Calculated properties

With HSE12s, we obtain for the (010) surface of BaMg5Pt2 (Immm) (12.2 Å film) a work function of 3.09 eV. With r2SCAN+SOC, we obtain for the (101) face of Mg$_4$HfAg$_5$ (No. 123) (slab thickness = 12.5 Å) a work function of 3.86 eV. With r2SCAN+rVV10, we obtain for the (100) surface of Mn2AlSi (I4/mmm) (7.5 Å film) a work function of 4.53 eV. Calculations on the (110) face of HfPdNi (No. 107) (slab thickness = 9.3 Å) with DFT-LDA yield a work function of 4.54 eV. With r2SCAN meta-GGA, we obtain for a (110)-oriented slab of IrRhZnSn (thickness ≈ 9 Å, Ru substituted for the outermost Ir) a work function of 4.71 eV. Calculations on the (001) face of UMn$_4$P$_2$ (No. 136) (slab thickness = 8.9 Å) with PBEsol+SOC (remark: doubtful) yield a work function of 3.97 eV. With r2SCAN meta-GGA, we obtain for the (11-20) surface of InGa4Bi (P6/mmm) (9.5 Å film) a work function of 4.08 eV. Calculations on the (110) face of Zr$_3$RhN (No. 63) (slab thickness = 6.2 Å) with MGGAC yield a work function of 3.05 eV.